We ran r2SCAN on trigonal TlAl2N2 (P3m1) and found that its V/N is 14.2 Å³/atom.

We ran r²SCAN+rVV10 on orthorhombic Zn3Se2S (Cmc21) and found that its K0 is 72 GPa.

When orthorhombic La2Se2S (Pnma) is calculated with r²SCAN+rVV10, the volumetric mass density is 5.74 g/cm³, the formation energy with respect to competing phases is 28 meV per atom and the cohesive energy of the solid is 5.78 eV/atom.

We ran r²SCAN+rVV10 on monoclinic Cu2CdGeSe2S2 (C2) and found that its E_form is -0.46 eV/atom.

When tetragonal SrCa2SnTe4 (I4/mmm) is calculated with r²SCAN+rVV10, the total magnetic moment per atom is 0.00 μB/atom.

We ran r2SCAN on trigonal Hg4Ti2Te3S (P-3m1) and found that its total magnetic moment per atom is 0.00 μB/atom.

We ran rev-vdW-DF2 on rhombohedral Ba3Be2Si2 (R-3m) and found that its barrier height for layer gliding is 0.85 meV/Å^2 and its barrier height for layer gliding (at the higher-barrier gap where there are two) is 0.85 meV/Å^2.

When tetragonal MgIn8 (I4/mmm) is calculated with r²SCAN+rVV10, the volumetric mass density is 7.00 g/cm³, the formation energy with respect to competing phases is 11 meV per atom, the cohesive energy of the solid is 2.58 eV/atom and the total DOS at the Fermi energy is 0.34 per eV per atom.

We ran r2SCAN on orthorhombic Fe13Pt3 (Amm2) and found that its E_form is -0.14 eV/atom.

When Na3OCl (Pm-3m) is calculated with r2SCAN, the E_form is -1.65 eV/atom.

When MgAu2Ga (P63/mmc) is calculated with r2SCAN, the K0 is 107 GPa.

We ran HSE06 on orthorhombic K3VO4 (Pnma) and found that its calculated VBM–CBM gap is 5.66 eV.

We ran G0W0 from r²SCAN on tetragonal CdGa2SiP4 (I-42m) and found that its calculated difference between the direct and fundamental G0W0 band gaps without excitonic effects is 0.01 eV.

We ran r²SCAN+rVV10 on gamma′-V2O5 (Pnma) and found that its elastic shear modulus is 24 GPa and its Young's modulus of elasticity is 60 GPa.

When ZnReSiO2N2 (P-4m2) is calculated with r2SCAN, the electronic dielectric permittivity εel (r2SCAN meta-GGA) is 5.79.

When an orthorhombic Pd3Pb3Bi4(151) slab (Cmcm) is calculated with r2SCAN, the surface formation energy is 0.49 J m-2.

When P on S's site in Li2ZnGaAlS5 (C2) is calculated with the study of a defect (r²SCAN+rVV10, along one configuration coordinate), the acceptor-related photoluminescence bandwidth (room temperature) is 0.35 eV and the Huang-Rhys factor of the defect is 11.3.

We ran r²SCAN+rVV10 on a tetragonal Ni2Mn2Th5N9(114) slab (I4/mmm) and found that its surface formation energy is 1.68 J m-2.

We ran r2SCAN on orthorhombic Ba6Ag5 (Immm) and found that its K0 is 22 GPa.

We ran r²SCAN+U on a rhombohedral Mn3Si2O(PO4)6(10-14) slab (R-3c) and found that its E_ads(H) on an anion is -3.16 eV.

When NaZr4Ga2N2 (P3m1) is calculated with r²SCAN+rVV10, the volumetric mass density is 5.83 g/cm³, the formation energy with respect to competing phases is 127 meV per atom, the cohesive energy of the solid is 5.63 eV/atom and the total DOS at the Fermi energy is 0.35 per eV per atom.

We ran r2SCAN on monoclinic NaCu3Zr2O6 (C2/m) and found that its V/N is 13.7 Å³/atom.

We ran HSE06 on monoclinic GeO2 and found that its total magnetic moment per atom is 0.00 μB/atom.

When orthorhombic Rb2GdScO4 (Pbcn) is calculated with r²SCAN+rVV10, the volumetric mass density is 5.70 g/cm³, the formation energy with respect to competing phases is 19 meV per atom and the cohesive energy of the solid is 5.64 eV/atom.